With r2SCAN, we obtain for MgSn<sub>3</sub>O<sub>4</sub> (Amm2, orthorhombic) (on the lattice of MgCd3O4) an average nearest-neighbor distance ⟨d<sub>NN</sub>⟩ of 2.141 angstrom and a mean distance between the tin site and the 4 closest atoms of 2.269 angstrom.